Simulation summary

Si(111) capped by a monolayer of H, one on each topmost Si, etch step (*Si)GeHF2 → *SiF + GeHF(g) (GeHF leaving), 1.15 nm² slab cell by rev-vdW-DF2//r²SCAN+rVV10 (remark: r2SCAN+rVV10 missed its lab check on desorption) => reaction energy (to the separated products) 0.94 eV
bare AlN(10-10), band of the Mo-O stretch of O bonded to Mo (one mode per cell) at the reacting site after the step MoO2Cl2 → MoO2Cl* + Cl*, 0.9 nm² per periodic cell by rev-vdW-DF2 (remark: the product may have lower forms) => harmonic wavenumber 989 cm-1
amorphous HfO₂ surface bearing 6.7 OH groups per nm², tetrakis(tert-butoxo)hafnium adsorbed on a full inhibitor layer of trimethoxy(propyl)silane (bound by Si(nPr)(OMe)3 + H* → SiC5H13O2* + CH4O; 2.5 per nm²), in-plane cell area 1.19 nm² by transition-state theory on ωB97M-V//r²SCAN+rVV10 (remark: not checked against measurements; crowded by its periodic images; one patch of a glass that a learned potential made; with estimated vibrations) => log10 of the rate constant of molecular desorption in s⁻¹ (150 °C) 9.7, log10 of the rate constant of molecular desorption in s⁻¹ (250 °C) 11.8
gas-phase MoCl₄···Zn(C₂H₅)₂ adduct formed prior to ligand exchange to Mo(C₂H₅)Cl₃ and Zn(C₂H₅)Cl, multiplicity = 3 by PBE0-D3(BJ)//ωB97X-D3(BJ) (remark: not checked against measurements) => enthalpy at 298 K relative to the separated reactants -35.7 kJ/mol
fully oxygen-covered TiN(111), with the O adatoms extending the N sublattice and a third of them carrying H, C atom (in C7H18NSi, which has no bond to the surface; bonded to 2 H and 2 C; one of 2 alike) of reacted trimethyl(pyrrolidino)silane (turned into C7H18NSi (with H from the slab, with no bond to the surface)), adsorbed at a surface density of 1.08 × 10¹⁴ per cm² by r²SCAN ΔSCF on r²SCAN+rVV10 geometries (remark: its lab check passed, but had no case like this; an idealized termination; other products may be lower; the hole is probably overscreened in this small cell; a charge-transfer final state, so the main line may lie higher) => core-level C 1s binding energy (from the Fermi level, calibrated to one measured line) 286.63 eV
H abstraction from H₂O* by Me-amd* yielding OH* and HMe-amd* on the (111) surface of copper, HMe-amd: N,N'-dimethylacetamidine, Me-amd: N,N'-dimethylacetamidinate by harmonic transition-state theory on optB88-vdW//rev-vdW-DF2 (remark: the same calculation in rev-vdW-DF2 missed its lab check on barriers) => log10 of the forward rate constant in s⁻¹ (200 °C, per site at unit coverages) 10.2, log10 of the forward rate constant in s⁻¹ (300 °C, per site at unit coverages) 10.2, log10 of the forward rate constant in s⁻¹ (400 °C, per site at unit coverages) 10.2, log10 of the backward rate constant in s⁻¹ (300 °C, per site at unit coverages) 11.5
cubic BAs (F-43m), Si on B's site, charge +1, no free-carrier scattering, 1e20 defects/cm³ by PBEsol (partly with r²SCAN force constants) + T-matrix and Boltzmann transport (remark: the same calculation in r2SCAN missed its lab check on dopants that give free carriers) => mean phonon-defect scattering rate (1.5 THz) 0.065 ns⁻¹, mean phonon-defect scattering rate (2 THz) 0.24 ns⁻¹, mean phonon-defect scattering rate (3 THz) 2.3 ns⁻¹, mean phonon-defect scattering rate (4 THz) 42 ns⁻¹, mean phonon-defect scattering rate (6 THz) 33 ns⁻¹, mean phonon-defect scattering rate (8 THz) 11 ns⁻¹
Mo(110) bearing 0.9 terrace Cl per nm², etch step *MoO2Cl + *Cl → MoO2Cl2(g) (the Mo is an adatom, and takes Cl from the terrace), 1.12 nm² slab cell by RPBE//r²SCAN+rVV10 (remark: not checked against measurements; a higher saddle may lie on the way) => activation barrier 0.76 eV, reverse barrier (from the adsorbed products) 0.03 eV, overall barrier (largest rise from any state to a later one, desorption included) 3.35 eV
ordered Hf₀.₅Zr₀.₅O₂ (#7), V_Zr defect, polar orthorhombic phase, Hf and Zr in alternate (001) planes, charge -3, spin 1/2, about C1 symmetry, nucleus: Hf with 7 O at 2.01 to 2.28 Å, 2.12 Å from the atom with the most spin by HSE06 (remark: this charge is never the stable one; the isotropic part lacks core polarization) => principal ¹⁷⁷Hf hyperfine value (smallest in size) -21.5 MHz, principal ¹⁷⁷Hf hyperfine value (middle in size) -22.5 MHz, principal ¹⁷⁷Hf hyperfine value (largest in size) -24.1 MHz
outward diffusion of O at the Ni/Si-terminated NiSi(111) surface, axes b < a < c, 1.3 O atoms/nm², from its most stable site up to 2.15 Å deep to that on the surface by rev-vdW-DF2 (remark: not checked against measurements; a host atom moved far off its site; metastable, as a structure with a displaced host atom lies over 1 eV lower; the saddle leads to a state with a displaced host atom) => overall barrier (without zero-point energy) 0.20 eV
gaseous TaCl5(PH3)⁺, doublet, in loosely held pieces, cation of: pentachloro(phosphine)tantalum by ωB97X-D3(BJ) (remark: DFT may falsely share the charge between the ion's pieces) => zero-point energy 0.918 eV
gas-phase reaction TaCl(OiPr)4 → TaCl(OiPr)3 + OiPr by a collision-limit estimate on r²SCAN-D4//PBE0-D3(BJ) (remark: not checked against measurements) => log10 of an upper bound on the high-pressure rate constant in s⁻¹ (200 °C) -26.6, log10 of an upper bound on the high-pressure rate constant in s⁻¹ (300 °C) -18.4, log10 of an upper bound on the high-pressure rate constant in s⁻¹ (400 °C) -12.6
amorphous multicomponent oxide with In, Ga and Zn cations in a mole ratio of 3:1:1, metal atom (of those within 4 Å) whose 1s level changes most at interstitial H (charge +1) by HSE06 ΔSCF on r²SCAN geometries (remark: not checked against measurements; a learned potential made the glass; some sites include a lasting rearrangement of the glass) => scatter (1σ) of the core-level In 3d binding-energy shift (over 11 sites where that is In) 0.18 eV
titanium-doped, cation-deficient GaN, hexagonal BN-like polymorph with planarity enforced, 12.5% dopant and 4.17% compensating vacancies on cation sites, stress-free, Ga₄₀Ti₆N₄₈ SQS supercell, one configuration by HSE06 on r²SCAN+rVV10 geometries (remark: not checked against measurements) => energy relative to the wurtzite phase 342.7 meV per formula unit
Ag-segregated Cu(111)/Ti(0001) coincidence interface, areal solute density 1/0.66 nm⁻², commensurate 4:3 surface cells, θ = 30°, ε(Ti) = -0.6%, -0.6% by r2SCAN (remark: not checked against measurements; an idealized interface, with no sites tried inside the Ti; the conductor would break within itself first) => free-surface segregation energy from a substitutional site in bulk Cu (negative if bound) (solute on the Ti fracture surface) -0.55 eV
scission of surface-bound CH₂NH into surface-bound CH₂ and NH on the Al/Co termination of CoAl(110) by rev-vdW-DF2 (remark: not checked against measurements) => reaction energy (each species adsorbed separately) -0.12 eV
the gas-phase reaction SiMe3(OiPr) → SiHMe3 + Me2CO by ωB97M-V//PBE0-D3(BJ) (remark: not checked against measurements) => activation enthalpy at 298 K (one step) 290.0 kJ/mol, Gibbs energy of activation at 298 K and 1 bar (one step) 293 kJ/mol, Gibbs energy of activation at 500 K and 1 bar (one step) 294 kJ/mol, Gibbs energy of activation at 700 K and 1 bar (one step) 296 kJ/mol
4H-SiC (P63mc), Ca on Si's site, 4H polytype, quasi-cubic (k) Si site, charge -2, no free-carrier scattering, 1e20 defects/cm³, averaged over directions by r²SCAN + T-matrix and Boltzmann transport (remark: this method missed its lab check on dopants that give free carriers; the defect's scattering is probably a little low) => lattice thermal conductivity at 300 K (free paths limited by boundaries to 20 nm) 24.9 W/(m K), lattice thermal conductivity at 300 K (free paths limited by boundaries to 100 nm) 52.1 W/(m K), lattice thermal conductivity at 300 K (free paths limited by boundaries to 1000 nm) 89.1 W/(m K)
neutral Kr atom interacting with a neutral Hg atom in vacuum, lowest-lying electronic state obtained by scalar-relativistic r²SCAN => energy of the next electron configuration found above the lowest (0.8 Å apart) 0.45 eV, energy of the next electron configuration found above the lowest (0.9 Å apart) 0.98 eV
Ni(tmeda)(CH3)Cl adsorbed on Ni(111), tmeda: tetramethylethylenediamine by rev-vdW-DF2 => longest C-N bond length within the adsorbate 1.49 Å, C-C bond length within the adsorbate 1.52 Å, Ni-N bond length within the adsorbate 2.17 Å, Ni-Cl bond length within the adsorbate 2.39 Å
F-for-O substitution in the TiN(001)/a-ZrO₂/TiN(001) stack (excess O: 5.2 nm⁻²), interface 1, 1.9 Å from the electrode's outermost plane, site bonded to 1 Ti and 2 Zr, 8.6×10¹³ /cm² by LAK (remark: one site in one model) => number of Bader electrons that the electrode gains from the defect 0.35, Bader charge of the F atom -0.81 e
single layer of MoS₂, recoil ejection of S from the surface, S recoil perpendicular to and away from the surface, outermost site, 3 S–Mo surface bonds, cell area 1.40 nm², 0 K by RPBE on r²SCAN geometries (remark: not checked against measurements) => frozen-atom removal energy (to take neutral S far away with every atom frozen) 5.38 eV
NH₃* + Br* → NH₂* + HBr* on the Si-terminated C49-TiSi₂(021) surface (lattice parameters a < c < b) by rev-vdW-DF2 => N-H distance in the transition state (breaking bond) 1.62 Å, H-Br distance in the transition state (forming bond) 1.55 Å, magnitude of the transition state's imaginary frequency (rigid slab) 273 cm-1, net Bader charge on the adsorbate in the transition state -0.72 e, zero-point correction to the forward barrier -0.18 eV
O-site F dopant in amorphous InGaZnO (In/Ga/Zn = 2/1/3), threefold O site in the pristine host with Zn at 1.89 Å and In at 2.05 and 2.12 Å, EF = EC, ½F₂ and ½O₂ as references by DD-PBE0 (remark: a learned potential made the glass; not checked against measurements; one site in one model; includes a lasting rearrangement of the glass) => formation energy (charge -1) 0.03 eV